Computed values

Within PET-OMat-S (machine-learned potential), AuInSb2 (space group P3m1) is found to have a shear modulus (Hill average) of 6.68 GPa, a Young's modulus (Hill average) of 19.05 GPa, an elastic constant C11 of 50.18 GPa, an elastic constant C12 of 39.73 GPa, an elastic constant C13 of 35.12 GPa and an elastic constant C33 of 69.88 GPa. Within DFT-PBE, AlGaLi2O4 (space group C2/m) (+2% biaxial strain parallel to (001)) is found to have an energy relative to the unstrained cell of 4.705 meV/atom and a mean in-plane stress, positive in tension of 4.368 GPa. Within GW (G0W0 from PBE), Ti3ZrO8 (space group Cmmm) is found to have a calculated band gap of 3.38 eV. Experimentally, ZnS (F-43m) has a band gap of 3.54 eV (sphalerite, 298 K). zinc-blende ZnS (space group F-43m) was studied in GW (G0W0 from PBE), where its calculated band gap equals 3.40 eV. Within DFT-PBEsol, an isolated sheet of ReSSe is found to have a density of states at the Fermi level of 0.499 states/eV per atom. Pd5PtMn2 (space group P4/mmm) was studied in DFT-PBEsol, where its volume equals 14.3 Å³/atom. SiGe (space group Ama2) (+1.6% [100] uniaxial strain) was studied in Tersoff (force field), where its lowest optical phonon at the zone centre (negative if imaginary) equals 123.7 cm⁻¹. NbSSe (space group P-3m1) (P-3m1 order with 10% unlike pairs) was studied in DFT-r2SCAN (remark: doubtful), where its density of states within about 0.4 eV of the Fermi level equals 0.666 states/eV per atom. Within DFT-PBE, VO2(B) (space group C2/m) (-1% biaxial strain in the (100) plane) is found to have a net moment of 0.33 μB/atom. Ti2ZrHfO8 (space group Pmm2) was studied in DFT-PBEsol, where its energy of formation equals -3.25 eV/atom. ZnMg3Te4 (space group Cmmm) was studied in DFT-r2SCAN, where its volume equals 26.0 Å³/atom. Na2Zn2CS (space group P4mm) was studied in DFT-PBEsol, where its energy of formation equals -0.05 eV/atom. Cd5Pd5Sr2 (space group P-6m2) was studied in DFT-PBEsol, where its elastic constant C33 equals 169.2 GPa and its elastic constant C44 equals 36.81 GPa. Within MACE-MPA-0 (machine-learned potential), SnGe3Si2N8 (space group Pm) (+0.8% [100] uniaxial strain) is found to have an energy relative to the unstrained cell of 0.357 meV/atom and a uniaxial stress, positive in tension of 1.125 GPa. GeSi2O6 (space group C222) (+1% strain along the [001] axis, no transverse cell relaxation) was studied in DFT-r2SCAN, where its calculated smallest direct gap equals 5.342 eV. Ta2AgLaO7 (space group I-4m2) (-2% [110] uniaxial strain) was studied in DFT-PBEsol, where its calculated smallest direct gap equals 1.397 eV.